First-principles data

When Si on Y's site next to a vacancy of O in cubic Y2O3 (Ia-3) (charge -3, on the Y site with 6 O at 2.25 to 2.33 Å) is calculated with r2SCAN meta-GGA (remark: such values missed their lab check, which had only other elements), the Y 3d binding energy shift relative to defect-free bulk in the initial-state approximation (single atom 4.5 Å from the defect centre) is -0.94 eV and the Y 3d binding energy shift relative to defect-free bulk in the initial-state approximation (single atom 4.6 Å from the defect centre) is -1.08 eV.